When Ti3VO8 (P-4m2) is calculated with PET-OMat-S (machine-learned potential), the minimum optical phonon frequency ω_min at the Γ point (imaginary modes negative) is 65.45 cm⁻¹.

We ran Stillinger-Weber (force field) on wurtzite CdSe (P63mc) (on the lattice of CdS) and found that its minimum optical phonon frequency ω_min at the Γ point (imaginary modes negative) is 76.77 cm⁻¹.

We ran PET-OMat-S (machine-learned potential) on CoPdSi2 (No. 4) and found that its minimum optical phonon frequency ω_min at the Γ point (imaginary modes negative) is 97.32 cm⁻¹.

When SnSSe (No. 186) is calculated with PBE+D3(BJ), the minimum optical phonon frequency ω_min at the Γ point (imaginary modes negative) is 24.27 cm⁻¹.

We ran DFT-PBEsol on a free-standing 2D crystal of vanadium diselenide (in the unit cell of NbSe2) and found that its minimum optical phonon frequency ω_min at the Γ point (imaginary modes negative) is 112.2 cm⁻¹.

When Cd2SSe (P-6m2) (+1.2% biaxial strain in the (0001) plane) is calculated with PBEsol+D3(BJ), the minimum optical phonon frequency ω_min at the Γ point (imaginary modes negative) is 71.54 cm⁻¹.

When HfZr3S8 (No. 115) is calculated with DFT-PBEsol, the minimum optical phonon frequency ω_min at the Γ point (imaginary modes negative) is -59.59 cm⁻¹.

We ran PET-MAD-S 1.6 (machine-learned potential) on Nb5C2N3 (No. 166) and found that its minimum optical phonon frequency ω_min at the Γ point (imaginary modes negative) is 83.64 cm⁻¹.